DFT results

melt-quenched amorphous InGaZnO$_4$ (quench rate 3 K/ps), Zn atom (bonded to 4 O; 3.47 Å from the defect) at interstitial H (charge +1; as a hydroxyl; nearest metals Zn at 2.4 Å, Zn at 2.4 Å, In at 2.6 Å, Zn at 2.7 Å and In at 2.9 Å); DFT-r2SCAN (remark: not checked against measurements; a learned potential made the glass; without the cell's charged background, about 0.2 eV higher per unit of positive charge; with the core hole its sign may differ); Zn 1s XPS binding energy shift (initial-state approximation) referenced to the mean of all Zn sites in the defect-free film 0.15 eV; Zn 1s binding energy shift in the initial-state approximation, relative to the same atom without the defect 0.19 eV